Computed values

r2SCAN+rVV10 gives ZrSnSe3 (C2/m) a Bader partial charge averaged over Zr sites of 2.03 e, a Bader partial charge averaged over Sn sites of 0.95 e and a Bader partial charge averaged over Se sites of -0.99 e.
r²SCAN gives HfTa2Nb2 (R-3m, No. 166) a Bader partial charge averaged over Hf sites of 0.89 e, a Bader partial charge averaged over Ta sites of -0.30 e and a Bader partial charge averaged over Nb sites of -0.14 e.
r²SCAN predicts that In2GeF6 (P-3m1) has a Bader partial charge averaged over In sites of 0.97 e, a Bader partial charge averaged over Ge sites of 2.78 e and a Bader partial charge averaged over F sites of -0.79 e.
r²SCAN predicts that Pt3V2S8 (Pbam, No. 55) has a Bader partial charge averaged over Pt sites of 0.25 e, a Bader partial charge averaged over V sites of 1.57 e and a Bader partial charge averaged over S sites of -0.49 e.
r²SCAN predicts that SmMoO4Cl (C2/m, No. 12) has a Bader partial charge averaged over Sm sites of 2.29 e, a Bader partial charge averaged over Mo sites of 2.76 e, a Bader partial charge averaged over O sites of -1.08 e and a Bader partial charge averaged over Cl sites of -0.74 e.
r²SCAN gives Ba3NbO6 (P1, No. 1) a Bader partial charge averaged over Ba sites of 1.57 e, a Bader partial charge averaged over Nb sites of 2.82 e and a Bader partial charge averaged over O sites of -1.26 e.
r²SCAN gives Cr3Co2Ga2 (R3m, No. 160) a Bader partial charge averaged over Cr sites of 0.33 e, a Bader partial charge averaged over Co sites of -0.45 e and a Bader partial charge averaged over Ga sites of -0.05 e.
r²SCAN gives Ti4InBi (Cmmm, No. 65) a Bader partial charge averaged over Ti sites of 0.57 e, a Bader partial charge averaged over In sites of -1.06 e and a Bader partial charge averaged over Bi sites of -1.21 e.
r²SCAN predicts that Ni5Zn (Pmmn, No. 59) has a Bader partial charge averaged over Ni sites of -0.06 e and a Bader partial charge averaged over Zn sites of 0.31 e.
r2SCAN+rVV10 gives C20H26N4 (P-1) a Bader partial charge averaged over C sites of 0.11 e, a Bader partial charge averaged over H sites of 0.04 e and a Bader partial charge averaged over N sites of -0.77 e.
r2SCAN+rVV10 gives Na2SrBr2Cl2 (C2/m) a Bader partial charge averaged over Na sites of 0.88 e, a Bader partial charge averaged over Sr sites of 1.61 e, a Bader partial charge averaged over Br sites of -0.83 e and a Bader partial charge averaged over Cl sites of -0.85 e.
r2SCAN+rVV10 predicts that CsPaSe2 (P2_1/m, No. 11) has a Bader partial charge averaged over Cs sites of 0.76 e, a Bader partial charge averaged over Pa sites of 1.77 e and a Bader partial charge averaged over Se sites of -1.26 e.
r²SCAN predicts that Ni3RhAs8 (P2/m) has a Bader partial charge averaged over Ni sites of 0.09 e, a Bader partial charge averaged over Rh sites of -0.16 e and a Bader partial charge averaged over As sites of -0.02 e.
r²SCAN gives InZr5S8 (Cm, No. 8) a Bader partial charge averaged over In sites of 0.72 e, a Bader partial charge averaged over Zr sites of 1.91 e and a Bader partial charge averaged over S sites of -1.28 e.
r²SCAN predicts that ZrPd4Pt3 (Immm, No. 71) has a Bader partial charge averaged over Zr sites of 1.93 e, a Bader partial charge averaged over Pd sites of -0.08 e and a Bader partial charge averaged over Pt sites of -0.54 e.
r²SCAN gives Sr2NiSi3 (Pmm2, No. 25) a Bader partial charge averaged over Sr sites of 1.36 e, a Bader partial charge averaged over Ni sites of -0.81 e and a Bader partial charge averaged over Si sites of -0.64 e.
r2SCAN+U+rVV10 gives MnSn2(BO3)2 (C2/m, No. 12) a Bader partial charge averaged over Mn sites of 1.60 e, a Bader partial charge averaged over Sn sites of 1.41 e, a Bader partial charge averaged over B sites of 2.39 e and a Bader partial charge averaged over O sites of -1.53 e.
r²SCAN gives Ca6Au2P (P2_1/c, No. 14) a Bader partial charge averaged over Ca sites of 1.22 e, a Bader partial charge averaged over Au sites of -2.58 e and a Bader partial charge averaged over P sites of -2.15 e.
r²SCAN gives Sr2BiRuO6 (P21/c) a Bader partial charge averaged over Sr sites of 1.63 e, a Bader partial charge averaged over Bi sites of 1.95 e, a Bader partial charge averaged over Ru sites of 2.10 e and a Bader partial charge averaged over O sites of -1.22 e.
r²SCAN gives Fe2Pd8Ge (C2/m, No. 12) a Bader partial charge averaged over Fe sites of 0.82 e, a Bader partial charge averaged over Pd sites of -0.26 e and a Bader partial charge averaged over Ge sites of 0.46 e.
r²SCAN gives LaAg6Ga2 (P4/mmm, No. 123) a Bader partial charge averaged over La sites of 1.55 e, a Bader partial charge averaged over Ag sites of -0.18 e and a Bader partial charge averaged over Ga sites of -0.22 e.
r²SCAN gives MgFeRh2 (P4/mmm, No. 123) a Bader partial charge averaged over Mg sites of 1.60 e, a Bader partial charge averaged over Fe sites of 0.60 e and a Bader partial charge averaged over Rh sites of -1.10 e.
r²SCAN gives Sr4WN4Cl2 (P21/m) a Bader partial charge averaged over Sr sites of 1.54 e, a Bader partial charge averaged over W sites of 2.25 e, a Bader partial charge averaged over N sites of -1.68 e and a Bader partial charge averaged over Cl sites of -0.86 e.
r2SCAN+rVV10 predicts that LiTlAgBr3 (P21/m) has a Bader partial charge averaged over Li sites of 0.91 e, a Bader partial charge averaged over Tl sites of 0.68 e, a Bader partial charge averaged over Ag sites of 0.42 e and a Bader partial charge averaged over Br sites of -0.67 e.